First-principles data

BeGeAsP (Cc) by the Wannier-Mott model (on r2SCAN's masses and permittivity) -> Eb (Wannier-Mott) 0.024 eV, effective Bohr radius of the Mott-Wannier exciton 28.9 Å
ZnGaPS (R3m) by the Wannier-Mott model (on r2SCAN's masses and permittivity) -> Eb (Wannier-Mott) 0.028 eV, effective Bohr radius of the Mott-Wannier exciton 35.4 Å
wurtz-stannite AgCd2GaS4 by the Wannier-Mott model (on r2SCAN's masses and permittivity) -> Eb (Wannier-Mott) 0.053 eV, effective Bohr radius of the Mott-Wannier exciton 23.8 Å